crystal; system; method; remark; result
hexafluoroacetylacetone (enol) adsorbed on hydroxylated monoclinic HfO2(-111), with 2.3 terminal OH, 2.3 bridging OH and 2.3 H2O per nm²; coverage 0.76 per nm², intact; HSE06-D3//r2SCAN+rVV10; "not checked against measurements; at best metastable, as a reacted form is lower in r2SCAN+rVV10; a bond of the surface opens"; adsorption energy (negative if bound) -0.86 eV
SiH(NMe2)3 adsorbed on hydroxylated wurtzite ZnO(0001), with 5.6 bridging OH per nm²; coverage 0.92 per nm², intact; RPBE-D3//r2SCAN+rVV10; "not checked against measurements; the slab has an unscreened polarization field; a bond of the surface opens"; adsorption energy (negative if bound) -1.74 eV
O3 on the TMM-covered Ru(0001) surface (2.0 TMM nm⁻²); 1.02 nm² cell, tmm: trimethylenemethane; r2SCAN+rVV10//rev-vdW-DF2; "the same calculation in rev-vdW-DF2 missed its lab check on clean surfaces; an adsorbed state may be short-lived; it may split as it lands"; adsorption energy E_ads (negative = bound) -3.55 eV
MoO2Cl2 adsorbed on Mo(321) precovered with 16.2 B per nm²; 1.11 nm² cell; RPBE//rev-vdW-DF2; "the same calculation in rev-vdW-DF2 missed its lab check on clean surfaces; it may split as it lands; the search may have missed a lower arrangement of the layer"; adsorption energy E_ads (negative = bound) -1.89 eV
Ni(CH2CHCH2)2 adsorbed on Ni/Si-terminated NiSi(111) precovered with 2.6 H per nm²; 1.16 nm² cell; RPBE//rev-vdW-DF2; "the same calculation in rev-vdW-DF2 missed its lab check on clean surfaces; the layer rearranges into a higher form than its reference, and a lower one may exist"; "adsorption energy E_ads (negative = bound) -0.67 eV; E_ads − E_ads(clean surface), positive if weaker 1.11 eV"